## Ba1 Bi1 O6 Rh1 (P-31c, no. 163)
DFT-r2SCAN results
E_form: -1.4 eV per atom

## Nb2WTa5 (Imm2)
MACE-MPA-0 (machine-learned potential) results
remark: without LO-TO splitting
highest Γ-point phonon frequency: 202 cm⁻¹